DFT results

| Compound | System | Functional | Remark | Result |
|---|---|---|---|---|
| ligand-exchange pathway from ZrCl4 + AlI3 to ZrCl3I + AlClI2 in the gas phase | - | r2SCAN-D4//ωB97X-D3(BJ) | not checked against measurements | reaction enthalpy at 298 K 3.1 kJ/mol |
| gas-phase reaction Al(CH3CH(CH2)CH3)I2 → Al(CH3CHCH2)I2 + CH3 | - | rev-vdW-DF2//PBE0-D3(BJ) | not checked against measurements | reaction enthalpy at 298 K 310.1 kJ/mol |
| the gas-phase reaction HMe-amd → CH3NC(CH3)NH + CH3 | HMe-amd: N,N'-dimethylacetamidine | r2SCAN+rVV10//PBE0-D3(BJ) | not checked against measurements | reaction enthalpy at 298 K 298.9 kJ/mol |
| the gas-phase reaction Co(acac)2 + HF → CoF(acac) + Hacac | acac: acetylacetonato | ωB97M-V//PBE0-D3(BJ) | not checked against measurements | reaction enthalpy at 298 K 79.8 kJ/mol; Gibbs energy of reaction at 298 K and 1 bar 61 kJ/mol; Gibbs energy of reaction at 500 K and 1 bar 47 kJ/mol; Gibbs energy of reaction at 700 K and 1 bar 34 kJ/mol |
| gas-phase reaction RhF3 + NH3 → RhF2(NH2) + HF | - | ωB97M(2)//PBE0-D3(BJ) | not checked against measurements; a ground state's spin is unsure | reaction enthalpy at 298 K -59.2 kJ/mol |
| gas-phase reaction Ta(NtBu)H(NMe2)2 → Ta(NtBu)(NMe2) + HNMe2 | - | ωB97M-V//PBE0-D3(BJ) | not checked against measurements | reaction enthalpy at 298 K 336.2 kJ/mol; Gibbs energy of reaction at 298 K and 1 bar 286 kJ/mol; Gibbs energy of reaction at 500 K and 1 bar 250 kJ/mol; Gibbs energy of reaction at 700 K and 1 bar 216 kJ/mol |
| the gas-phase addition RuO4 + SiH4 → RuH(O)3(SiH3O) | - | PW6B95-D3(BJ)//ωB97X-D3(BJ) | not checked against measurements; a species has a lower, rearranged form | reaction enthalpy at 298 K 11.8 kJ/mol |
| gas-phase reaction cyclo[C(O)CH2CHCHCHCHCHCH] → cyclo[C(O)CHCHCHCHCHCHCH] + H | - | PBE0-D3(BJ) | a species has a lower, rearranged form | reaction enthalpy at 298 K 343.7 kJ/mol; reaction entropy at 298 K and 1 bar 116 J/(mol K) |
| gas-phase reaction Sc(MeCp)3 → Sc(cyclo[C(CH2)CHCHCHCH])(MeCp) + cyclo[C(CH3)CHCH2CHCH] | - | PBE0-D3(BJ) | not checked against measurements | reaction enthalpy at 298 K 194.4 kJ/mol; reaction entropy at 298 K and 1 bar 182 J/(mol K) |
| gas-phase reaction AlH2(iPr-amd) → AlH(iPr-amd) + H | iPr-amd: N,N'-diisopropylacetamidinate | ωB97M(2)//PBE0-D3(BJ) | not checked against measurements | reaction enthalpy at 298 K 368.5 kJ/mol |
| the gas-phase ligand exchange TaF5 + AlH(CH3)2 → TaHF4 + Al(CH3)2F | - | ωB97M-V//ωB97X-D3(BJ) | not checked against measurements | reaction enthalpy at 298 K -25.9 kJ/mol; Gibbs energy of reaction at 100 °C and 1 bar -31.0 kJ/mol; Gibbs energy of reaction at 200 °C and 1 bar -32.5 kJ/mol; Gibbs energy of reaction at 300 °C and 1 bar -33.9 kJ/mol; Gibbs energy of reaction at 400 °C and 1 bar -35.2 kJ/mol |
| gas-phase reaction Hf(nPr)4 → HfH(nPr)3 + propene | - | PBE0-D3(BJ) | not checked against measurements | reaction enthalpy at 298 K 128.6 kJ/mol; reaction entropy at 298 K and 1 bar 177 J/(mol K) |
| gas-phase reaction H2O + cyclo[OSiH2OSiH2OSiH2OSiH2] → HOSiH2OSiH2OSiH2OSiH2OH | second reactant: a molecular model of a siloxane ring of four Si; surface modeled: silica | PBE0-D3(BJ)//ωB97X-D3(BJ) | not checked against measurements | reaction enthalpy at 298 K -6.0 kJ/mol |
| gas-phase reaction Al(N(CH3)2)Br2 → Al(CH3NCH2)Br2 + H | - | optB88-vdW//PBE0-D3(BJ) | not checked against measurements | reaction enthalpy at 298 K 371.5 kJ/mol |
| gas-phase reaction CrCp2 + H2O → CrCp(OH) + CpH | - | CCSD(T)//PBE0-D3(BJ) | not checked against measurements; a ground state's spin is unsure; the program warned about an electronic state | reaction enthalpy at 298 K 65.7 kJ/mol |
| ligand-exchange pathway from Al(CH3)2Cl + AlI3 to Al(CH3)2I + AlClI2 in the gas phase | - | ωB97M-V//ωB97X-D3(BJ) | not checked against measurements | reaction enthalpy at 298 K 2.5 kJ/mol; Gibbs energy of reaction at 100 °C and 1 bar -1.9 kJ/mol; Gibbs energy of reaction at 200 °C and 1 bar -3.3 kJ/mol; Gibbs energy of reaction at 300 °C and 1 bar -4.8 kJ/mol; Gibbs energy of reaction at 400 °C and 1 bar -6.2 kJ/mol |
| the gas-phase reaction Al(CH3CH(CH2)CH3)Br2 → Al(CH3CH(CH2)CH3)Br + Br | - | ωB97M-V//PBE0-D3(BJ) in PySCF | not checked against measurements | reaction enthalpy at 298 K 426.6 kJ/mol |
| gas-phase reaction Zn(C2H5)I → ZnHI + C2H4 | - | r2SCAN-D4//PBE0-D3(BJ) | not checked against measurements | reaction enthalpy at 298 K 113.4 kJ/mol |
| gas-phase reaction Rh(EtCp)(cod) → Rh(EtCp) + cod | cod: 1,5-cyclooctadiene | rev-vdW-DF2//PBE0-D3(BJ) | not checked against measurements | reaction enthalpy at 298 K 390.5 kJ/mol |
| gas-phase reaction Al(CH3CH(CH3)O)(CH3)2 + cyclo[OSiH2OSiH2OSiH2OSiH2] → Al(OSiH2OSiH2OSiH2OSiH2CH3)(CH3CH(CH3)O)(CH3) | second reactant: a molecular model of a siloxane ring of four Si; surface modeled: silica | ωB97M-V//ωB97X-D3(BJ) | not checked against measurements; the new group bends back onto the metal, which a surface may not allow | reaction enthalpy at 298 K -141.4 kJ/mol; Gibbs energy of reaction at 100 °C and 1 bar -56.7 kJ/mol; Gibbs energy of reaction at 200 °C and 1 bar -34.8 kJ/mol; Gibbs energy of reaction at 300 °C and 1 bar -13.3 kJ/mol; Gibbs energy of reaction at 400 °C and 1 bar 7.9 kJ/mol |
| gas-phase reaction Ru(C2H5)Cp(CO)2 → RuCp(CO)2 + C2H5 | - | r2SCAN+rVV10//PBE0-D3(BJ) | not checked against measurements | reaction enthalpy at 298 K 206.1 kJ/mol |
| gas-phase reaction AlCl2(NiPr2) → AlCl2(NHiPr) + propene | - | ωB97M(2)//PBE0-D3(BJ) | not checked against measurements | reaction enthalpy at 298 K 63.2 kJ/mol |
| gas-phase reaction Ti(C5Me5)(OMe)3 + SiH4 → Ti(C5Me5)H(OMe)2 + SiH3(OMe) | - | CCSD(T)//PBE0-D3(BJ) | not checked against measurements | reaction enthalpy at 298 K 44.1 kJ/mol |
| gas-phase reaction AlCl3 + H2O → AlCl2(OH) + HCl | - | PBE0-D3(BJ) | not checked against measurements | reaction enthalpy at 298 K 20.0 kJ/mol; reaction entropy at 298 K and 1 bar 8 J/(mol K) |
| gas-phase reaction HfCl4 + H2S → HfCl3(SH) + HCl | - | PBE0-D3(BJ) | not checked against measurements | reaction enthalpy at 298 K 62.6 kJ/mol; reaction entropy at 298 K and 1 bar 19 J/(mol K) |
| ligand-exchange pathway from RuOF4 + AlH3 to RuH(O)F3 + AlH2F in the gas phase | - | PBE0-D3(BJ)//ωB97X-D3(BJ) | not checked against measurements; a species has a lower, rearranged form | reaction enthalpy at 298 K -218.1 kJ/mol |
| ligand-exchange pathway from TiF4 + AlCl3 to TiClF3 + AlCl2F in the gas phase | - | PBE0-D3(BJ)//ωB97X-D3(BJ) | not checked against measurements | reaction enthalpy at 298 K 5.7 kJ/mol |
| gas-phase reaction Ru(EtCp)(dmpd) + Si(OH)(NH2)3 → Ru(OSi(NH2)3)(dmpd) + EtCpH | second reactant: a molecular model of a silanol on nitride; surface modeled: silicon nitride; EtCpH: 1-ethylcyclopentadiene, dmpd: 2,4-dimethylpentadienyl | PBE0-D3(BJ)//ωB97X-D3(BJ) | not checked against measurements; the new group bends back onto the metal, which a surface may not allow | reaction enthalpy at 298 K 159.1 kJ/mol |
| gas-phase reaction SiF3(OMe) → SiHF3 + HCHO | - | CCSD(T)//PBE0-D3(BJ) | not checked against measurements | reaction enthalpy at 298 K 197.8 kJ/mol |
| abstraction reaction IrH(CO)4 + H → Ir(CO)4 + H2 in the gas phase | - | PBE0-D3(BJ)//ωB97X-D3(BJ) | the same calculation in ωB97M-V missed its lab check on transition metals' reaction enthalpies; strong spin-orbit coupling is left out | reaction enthalpy at 298 K -124.0 kJ/mol |
| gas-phase oxidative addition Ir(EtCp)(CO) + H2 → IrH2(EtCp)(CO) | - | PBE0-D3(BJ)//ωB97X-D3(BJ) | the same calculation in ωB97M-V missed its lab check on transition metals' reaction enthalpies; strong spin-orbit coupling is left out | reaction enthalpy at 298 K -246.5 kJ/mol |
| the gas-phase reaction CF3CHCHC(CF3)O → CF2CHCHC(CF3)O + F | - | r2SCAN-D4//PBE0-D3(BJ) | not checked against measurements | reaction enthalpy at 298 K 409.6 kJ/mol |